AlTaZrC (space group P3m1, no. 156) was studied in GGA-PBEsol (remark: doubtful: it includes the strain energy of another functional's geometry), where its energy relative to the ordered P-3m1 structure equals -15.54 meV atom⁻¹.
CrTiN<sub>2</sub> (space group P3m1, no. 156) was studied in rSCAN (remark: doubtful: it includes the strain energy of another functional's geometry), where its energy relative to the ordered P-3m1 structure equals -7.643 meV atom⁻¹.
Within GGA-PBEsol, ScInN2 (space group P3m1) (remark: doubtful: it includes the strain energy of another functional's geometry) is found to have an energy relative to the ordered P-3m1 structure of 9.007 meV atom⁻¹.
TiNbAlC (space group P-6m2) (P-6m2 order with 0% unlike pairs) was studied in revPBE (remark: doubtful: it includes the strain energy of another functional's geometry), where its energy relative to the ordered P-3m1 structure equals 2.513 meV atom⁻¹.
MoWTe<sub>4</sub> (space group P3m1, no. 156) was studied in LDA (remark: doubtful: it includes the strain energy of another functional's geometry), where its energy relative to the ordered P-3m1 structure equals 0.303 meV atom⁻¹.
AlNbHfC (space group P-6m2, no. 187) (P-6m2 ordered phase, 0% dissimilar pairs) was studied in MACE-MPA-0 (machine-learned potential), where its energy relative to the ordered P-3m1 structure equals -1.168 meV atom⁻¹.
Within revTPSS, InYN<sub>2</sub> (space group R-3m, no. 166) is found to have an energy relative to the ordered P-3m1 structure of -11.26 meV atom⁻¹.